DFT results

r²SCAN+D3(BJ) gives a Cs$_2$MoOCl$_5$(100) slab (I4mm) (d$_{slab}$ = 10.7 Å) a largest spin moment on one atom of 0.467 μB.